First-principles data

compound & space group & case & theory & result \\
\hline
CdSnBi2 & Pmmn & - & HSE06 & near-Fermi-level density of states (DOS, window half-width ≈ 0.2 eV) 0.388 states/eV per atom \\
N5 Nb1 Ti4 & I4/mmm & on the lattice of Ti4CrN5 & r2SCAN & near-Fermi-level density of states (DOS, window half-width ≈ 0.2 eV) 0.387 states/eV per atom \\
Al3 Co4 Zn1 & P4/mmm & on the lattice of Co4ZnGa3 & r2SCAN & near-Fermi-level density of states (DOS, window half-width ≈ 0.2 eV) 0.275 states/eV per atom; Hill-averaged shear modulus GH 125.8 GPa; Hill-averaged Young's modulus 306.8 GPa; C11 311.5 GPa; C12 116.1 GPa; C13 118.6 GPa \\
Fe1 Ga1 Rh1 Zr1 & F-43m & - & vdW-DF3-opt1 & near-Fermi-level density of states (DOS, window half-width ≈ 0.2 eV) 0.168 states/eV per atom; average electron speed at the Fermi level 2.907 10⁵ m/s \\